Simulation summary

Crystal	Symmetry	Method	Remark	Result
SrSn(AsO4)2	P-3	r²SCAN	-	electron density of states mass 0.44 m_e; effective density of conduction states at 300 K 7.4e+18 per cm³; distance to the next conduction band 2.31 eV; hole mass 4.6 m_e; hole density of states mass 7.0 m_e; effective density of valence states at 300 K 4.6e+20 per cm³
cobalt molybdenum silicide Co2MoSi	P4/mmm	r²SCAN	-	wavelength (dip in reflectance) 670 nm; reflectance (dip in reflectance) 50 %
ordered BaTa0.5Nb0.5O3	Fm-3m	HSE	-	sizes of the largest moments within atomic spheres (Nb) 0.48 μB
Ca10Sb4O3	I4/mmm	r²SCAN	-	volume 23.5 Å³ per atom
intermetallic Sc6PtBi2	P-62m	r²SCAN	-	states at the Fermi level 0.67 per eV per atom
CsKAu2Se2	Amm2	r2SCAN+rVV10	-	calculated least direct gap with spin-orbit coupling 2.23 eV
TlPbBr2Cl	Cmcm	r2SCAN+rVV10	-	hole mass (along a) 0.75 m_e; hole mass (along c) 0.91 m_e; hole mass (along b) 1.0 m_e
potassium yttrium vanadium bromide KYVBr6	P-31c	HSE	-	calculated band gap 4.04 eV
ordered In0.5Ga0.5	Pmmm	r²SCAN	-	nearest neighbours (In–Ga) 3.11 Å
zinc tantalum niobium oxide ZnTaNbO6	P-31c	r²SCAN	-	energy above hull 102 meV/atom; cohesive energy 6.28 eV/atom; density 6.95 g/cm³; formation energy with spin-orbit coupling -2.619 eV/atom
intermetallic KAgPb2	Cmcm	r²SCAN	-	absorption of a small sphere in water (400 to 700 nm) 14 μm²/μm³; absorption of a small sphere in water (700 to 1350 nm) 5.1 μm²/μm³
Y4Te3Se4	C2/m	r2SCAN+rVV10	-	nearest neighbours (Te–Te) 2.78 Å; nearest neighbours (Y–Se) 2.80 Å; nearest neighbours (Y–Te) 3.09 Å
palladium germanide Pd13Ge2	P-1	r²SCAN	metallic, and in good metals electrons carry most of the heat	bulk over shear modulus 5.09; longitudinal sound speed 4.31 km/s; transverse sound speed 1.70 km/s; mean sound speed 1.93 km/s; Debye temperature 233 K; minimum lattice thermal conductivity 0.71 W/(m K)
iron cobalt germanide FeCoGe4	Cmmm	r²SCAN	metallic, and in good metals electrons carry most of the heat	bulk over shear modulus 1.92; longitudinal sound speed 5.44 km/s; transverse sound speed 3.02 km/s; mean sound speed 3.36 km/s; Debye temperature 392 K; minimum lattice thermal conductivity 0.98 W/(m K)
intermetallic Ca8Zn2In	Imm2	r²SCAN	-	nearest neighbours (Ca–Zn) 3.11 Å; nearest neighbours (Ca–In) 3.15 Å
intermetallic W4Mo4Cr	Fmmm	r²SCAN	-	unscreened plasma energy of free electrons 7.34 eV; least unscreened plasma energy over polarisations 6.95 eV; lowest plasmon 10.90 eV; sunlight absorbed by an opaque piece 36 %; daylight through a 10 nm film 15 %; width of hyperbolic range 0.00 eV
Rb6H4Se	Cmcm	r2SCAN+rVV10	-	field gradient Vzz (Se) -8.09 ×10²¹ V/m²; field gradient's asymmetry (Se) 0.06
intermetallic Ta4Ru5Zn	P4/mmm	r²SCAN	-	nearest neighbours (Ta–Ru) 2.63 Å; nearest neighbours (Ru–Zn) 2.69 Å
intermetallic Y2Fe4Co13	R3m	r²SCAN	-	nearest neighbours (Fe–Co) 2.30 Å; nearest neighbours (Co–Co) 2.39 Å; nearest neighbours (Y–Co) 2.97 Å
Cu2MoO4(SeO3)	P21/c	HSE	-	calculated band gap 3.46 eV
CdSnSbAs	R3m	r2SCAN+rVV10	-	wavelength (dip in reflectance) 550 nm; reflectance (dip in reflectance) 36 %
lithium zirconium vanadium sulfide Li3ZrV2S6	C2/m	r²SCAN	-	nearest neighbours (V–S) 2.44 Å; nearest neighbours (Li–S) 2.54 Å; nearest neighbours (Zr–S) 2.54 Å
lanthanum iridium tin antimonide La2Ir4SnSb3	P-4m2	r²SCAN	-	volume 21.7 Å³ per atom
Ir4PtIn5	P4/mmm	r²SCAN	-	electrons per atom (filled shells, In 5p) 2.1; band centre from the Fermi level (filled shells, In 5p) -4.67 eV